Computed values

crystal	space group	method	E_form [eV/atom]	experiment
BaHgSe2	Pmc21	r2SCAN	-1.3	-
alpha-NaFeO2	R-3m	r²SCANh	-1.9	formation enthalpy -698 kJ/mol (trigonal, 298 K)
monoclinic WSb2O6	Pc	HSE06	-1.7	-
tetragonal Pb2Bi2O4Te	I41/amd	r²SCAN+rVV10	-1.1	-